DFT results

According to r2SCAN+rVV10, Sb₆Te₂Se in R-3m has a net magnetic moment μ of 0.0 μB/atom.

At the r2SCAN+U level, Ti₂Ta₆O₁₁ in P-3m1 shows a net magnetic moment μ of 0.0 μB/atom.

At the r2SCAN level, TaVC₂ in R-3m shows a net magnetic moment μ of 0.0 μB/atom.

According to r2SCAN, Ta₂Zn₃Al₁₄Ge in P2₁/m has a net magnetic moment μ of 0.0 μB/atom.

According to r2SCAN, Os₅Al₃ in P4/mmm has a net magnetic moment μ of 0.0 μB/atom.

According to r2SCAN, Ba₈In₈O₁₉ in Cm has a net magnetic moment μ of 0.0 μB/atom.

According to r2SCAN, Ta3Tc in P4/nmm has a net magnetic moment μ of 0.0 μB/atom.

At the r2SCAN level, Ti₂NbB₆ in R-3m shows a net magnetic moment μ of 0.0 μB/atom.

At the r2SCAN level, SnC₂ in Pa-3 shows a net magnetic moment μ of 0.0 μB/atom.

At the r2SCAN+U level, CuPtO₂ in Pmmm shows a net magnetic moment μ of 0.2 μB/atom.

According to r2SCAN+rVV10, Tl₃CuIn₄Se₈ in P2₁ has a net magnetic moment μ of 0.0 μB/atom.

According to r2SCAN+rVV10, K₃TaSeS₃ in R3c has a net magnetic moment μ of 0.0 μB/atom.

At the r2SCAN+rVV10 level, Po₂Te₃ in R-3m shows a net magnetic moment μ of 0.0 μB/atom.

At the r2SCAN level, PbMo₆O₁₂ in R-3 shows a net magnetic moment μ of 0.0 μB/atom.

At the r2SCAN+rVV10 level, MgRuAlB₆ in Pbam shows a net magnetic moment μ of 0.0 μB/atom.

According to HSE06, Cd2ZnGa3As3S3 in Pmm2 has a net magnetic moment μ of 0.0 μB/atom.

At the r2SCAN+U level, Ca₄VO₅ in I4/m shows a net magnetic moment μ of 0.0 μB/atom.

According to r2SCAN+rVV10, TiNF in P4/nmm has a net magnetic moment μ of 0.0 μB/atom.

At the r2SCAN level, LuZn₃Hf₃F₂₁ in C2/c shows a net magnetic moment μ of 0.0 μB/atom.

At the r2SCAN+rVV10 level, TlLaIn₄I₈ in I-4 shows a net magnetic moment μ of 0.0 μB/atom.

At the r2SCAN level, Al₁₂W₅N₁₃ in I-4m2 shows a net magnetic moment μ of 0.0 μB/atom.

According to r2SCAN, ZrSn₂O₆ in P-31m has a net magnetic moment μ of 0.0 μB/atom.

According to r2SCAN+rVV10, CsCdBr3 in P63/mmc has a net magnetic moment μ of 0.0 μB/atom.

At the r2SCAN level, Y₂ZnS in Cmcm shows a net magnetic moment μ of 0.0 μB/atom.